First-principles data

Crystal	System	Functional	Remark	Mean bond distance of the stretching bonds [Å]	Cartesian interatomic force constant along the bond [eV/Å²]	Band composition (share of the assigned motion) [%]
alpha-cristobalite SiO2 (101) surface carrying 4.9 × 10¹⁴ single silanols/cm²	band of the symmetric C-H stretch of CH3 bonded to C (mixed with the symmetric C-H stretch of CH2 bonded to C and N; 2 modes per cell) at the reacting site after the step O-SiMe3* + SiH2(NEt2)2 → O-SiH2(NEt2)* + SiMe3(NEt2) (earlier: SiMe3(NMe2) binds at O-H and loses NMe2 as HNMe2), 1.6 nm² cell	r²SCAN+rVV10	the product may have lower forms	1.093	29.8	77